- Al₅PtCo (Cm): EAM (force field) (remark: without LO-TO splitting) highest zone-center phonon frequency 316 cm-1